First-principles data

Calculations on ordered CdSe₀.₅Te₀.₅ in P3m1, #156 (+1.6% biaxial strain in the (0001) plane, other dimensions held) with PBE+D3 (remark: without LO-TO splitting) yield a highest Γ-point phonon frequency of 168 cm-1.